Ni1 Pt1 Si2 [Pmn2$_1$], (100) face, 3.5 Å slab by DFT-PBEsol -> surface energy per unit area 1.67 J/m2